- Zr2PTe (P63/mmc): r2SCAN field gradient Vzz (Zr) 0.67 ×10²¹ V/m², field gradient's asymmetry (Zr) 0.00, quadrupole coupling size (Zr) 2.87 MHz, highest NQR line (Zr) 0.861 MHz, field gradient Vzz (P) 0.76 ×10²¹ V/m², field gradient's asymmetry (P) 0.00
- Pb2IF3 (Cmcm): r2SCAN field gradient Vzz (Pb) -23.6 ×10²¹ V/m², field gradient's asymmetry (Pb) 0.09, field gradient Vzz (I) -5.31 ×10²¹ V/m², field gradient's asymmetry (I) 0.03, quadrupole coupling size (I) 88.4 MHz, highest NQR line (I) 26.5 MHz
- TiPdZn (P4/nmm): r2SCAN field gradient Vzz (Ti) 2.33 ×10²¹ V/m², field gradient's asymmetry (Ti) 0.00, quadrupole coupling size (Ti) 13.9 MHz, highest NQR line (Ti) 2.98 MHz, field gradient Vzz (Pd) -7.40 ×10²¹ V/m², field gradient's asymmetry (Pd) 0.00
- Rb2PaF6 (P42/mnm): r2SCAN field gradient Vzz (Rb) 2.78 ×10²¹ V/m², field gradient's asymmetry (Rb) 0.65, quadrupole coupling size (Rb) 8.99 MHz, highest NQR line (Rb) 4.80 MHz
- TlZnVF6 (Imma): r2SCAN+U field gradient Vzz (V) -8.61 ×10²¹ V/m², field gradient's asymmetry (V) 0.37, quadrupole coupling size (V) 10.8 MHz, highest NQR line (V) 2.29 MHz
- Na5SrTaP4 (Cc): r2SCAN field gradient Vzz (Sr) -5.17 ×10²¹ V/m², field gradient's asymmetry (Sr) 0.02, quadrupole coupling size (Sr) 38.1 MHz, highest NQR line (Sr) 6.35 MHz, field gradient Vzz (Ta) -4.95 ×10²¹ V/m², field gradient's asymmetry (Ta) 0.36
- Rb7NaSi8 (Pa-3): r2SCAN field gradient Vzz (Na) -2.28 ×10²¹ V/m², field gradient's asymmetry (Na) 0.00, quadrupole coupling size (Na) 5.73 MHz, highest NQR line (Na) 2.86 MHz
- PdAsO4·H2O (C2/c): r2SCAN field gradient Vzz (H) 2.74 ×10²¹ V/m², field gradient's asymmetry (H) 0.06, quadrupole coupling size (H) 0.189 MHz, highest NQR line (H) 0.145 MHz, field gradient Vzz (As) -3.18 ×10²¹ V/m², field gradient's asymmetry (As) 0.28
- C4H3N2O3PZn (P21/c): r2SCAN+rVV10 field gradient Vzz (Zn) -3.89 ×10²¹ V/m², field gradient's asymmetry (Zn) 0.52, quadrupole coupling size (Zn) 11.5 MHz, highest NQR line (Zn) 3.29 MHz, field gradient Vzz (P) 1.97 ×10²¹ V/m², field gradient's asymmetry (P) 0.68
- AgHg2F6 (P42/mnm): r2SCAN field gradient Vzz (Ag) 16.8 ×10²¹ V/m², field gradient's asymmetry (Ag) 0.26
- HoWO4Cl (C2/m): r2SCAN field gradient Vzz (W) 18.3 ×10²¹ V/m², field gradient's asymmetry (W) 0.20, field gradient Vzz (Cl) 3.94 ×10²¹ V/m², field gradient's asymmetry (Cl) 0.43, quadrupole coupling size (Cl) 7.79 MHz, highest NQR line (Cl) 4.01 MHz
- In3TiBr6 (P21/c): r2SCAN+U+rVV10 field gradient Vzz (Ti) 7.37 ×10²¹ V/m², field gradient's asymmetry (Ti) 0.16, quadrupole coupling size (Ti) 44.0 MHz, highest NQR line (Ti) 9.41 MHz
- LaY2AlN (P4/mmm): r2SCAN field gradient Vzz (Al) 0.74 ×10²¹ V/m², field gradient's asymmetry (Al) 0.00, quadrupole coupling size (Al) 2.63 MHz, highest NQR line (Al) 0.789 MHz, field gradient Vzz (N) -1.40 ×10²¹ V/m², field gradient's asymmetry (N) 0.00
- TaSbO4 (Pnna): r2SCAN field gradient Vzz (Ta) 27.6 ×10²¹ V/m², field gradient's asymmetry (Ta) 0.26, quadrupole coupling size (Ta) 2119 MHz, highest NQR line (Ta) 451 MHz, field gradient Vzz (Sb) -33.7 ×10²¹ V/m², field gradient's asymmetry (Sb) 0.36
- YNiSb (P63mc): r2SCAN field gradient Vzz (Sb) 8.30 ×10²¹ V/m², field gradient's asymmetry (Sb) 0.00, quadrupole coupling size (Sb) 109 MHz, highest NQR line (Sb) 32.7 MHz
- Li3Sr2TaN4 (Pnnm): r2SCAN field gradient Vzz (Ta) 16.8 ×10²¹ V/m², field gradient's asymmetry (Ta) 0.03, quadrupole coupling size (Ta) 1287 MHz, highest NQR line (Ta) 276 MHz
- SrCa3Ag8 (R3m): r2SCAN field gradient Vzz (Sr) -0.04 ×10²¹ V/m²
- KZnCrCl6 (P-31c): r2SCAN+U+rVV10 field gradient Vzz (Cl) -10.5 ×10²¹ V/m², field gradient's asymmetry (Cl) 0.85, quadrupole coupling size (Cl) 20.7 MHz, highest NQR line (Cl) 11.5 MHz
- La2ScAlO6 (P21/c): r2SCAN field gradient Vzz (La) -11.1 ×10²¹ V/m², field gradient's asymmetry (La) 0.16, quadrupole coupling size (La) 55.3 MHz, highest NQR line (La) 11.8 MHz, field gradient Vzz (Sc) -0.61 ×10²¹ V/m², field gradient's asymmetry (Sc) 0.40
- NbPtSi (Pnma): r2SCAN field gradient Vzz (Nb) -2.56 ×10²¹ V/m², field gradient's asymmetry (Nb) 0.89, quadrupole coupling size (Nb) 19.8 MHz, highest NQR line (Nb) 3.08 MHz, field gradient Vzz (Si) 0.86 ×10²¹ V/m², field gradient's asymmetry (Si) 0.09
- Na4ScSbO6 (C2): r2SCAN field gradient Vzz (Sc) 2.28 ×10²¹ V/m², field gradient's asymmetry (Sc) 0.06, quadrupole coupling size (Sc) 12.1 MHz, highest NQR line (Sc) 2.59 MHz, field gradient Vzz (Sb) -1.50 ×10²¹ V/m², field gradient's asymmetry (Sb) 0.53
- Y3Te2S (I4/mmm): r2SCAN+rVV10 field gradient Vzz (Te) 10.3 ×10²¹ V/m², field gradient's asymmetry (Te) 0.00, field gradient Vzz (S) -4.84 ×10²¹ V/m², field gradient's asymmetry (S) 0.00, quadrupole coupling size (S) 8.13 MHz, highest NQR line (S) 4.06 MHz
- LiPaAsN (P4/nmm): r2SCAN field gradient Vzz (Li) -0.058 ×10²¹ V/m², field gradient's asymmetry (Li) 0.00, quadrupole coupling size (Li) 0.057 MHz, highest NQR line (Li) 0.028 MHz, field gradient Vzz (As) 0.23 ×10²¹ V/m², field gradient's asymmetry (As) 0.00
- Y3CuGa3Si2 (P-62m): r2SCAN field gradient Vzz (Y) 3.23 ×10²¹ V/m², field gradient's asymmetry (Y) 0.57, field gradient Vzz (Cu) -2.00 ×10²¹ V/m², field gradient's asymmetry (Cu) 0.00, quadrupole coupling size (Cu) 10.6 MHz, highest NQR line (Cu) 5.32 MHz